{"compound": "hydroxylated m-ZrO2(-111) at a bridging OH coverage of 4.5 nm⁻²", "system": "surface Zr atom (bonded to 6 O, and to O of the adsorbate; 1.6 Å below the adsorbate-free surface's top heavy atom) beside intact adsorbed W(CO)6, adsorbed at a surface density of 0.75 × 10¹⁴ per cm²", "method": "PBEsol ΔSCF on r2SCAN+rVV10 geometries", "remark": "its lab check passed, but had no case like this; less sure for a transition metal in a compound", "XPS chemical shift of Zr 3d5/2 from the substrate component [eV]": -0.18}
{"compound": "hydroxylated (001) face of anatase-phase TiO2 bearing 4.7 terminal OH groups per square nanometer", "system": "Zr atom (in Cl3Zr; bonded to 3 Cl, and to 2 O of the surface) of the adsorbed product of the step O-H* + ZrCl4 → O-ZrCl3* + HCl, adsorbed at a surface density of 0.78 × 10¹⁴ per cm²", "method": "HSE06 ΔSCF on r2SCAN+rVV10 geometries", "remark": "not checked against measurements; the real surface's full reconstruction is left out; the product may have lower forms; less sure for a transition metal in a compound", "XPS chemical shift of Zr 3d5/2 vs. Zr bonded to 4 Cl in ZrCl4(g) [eV]": -1.64}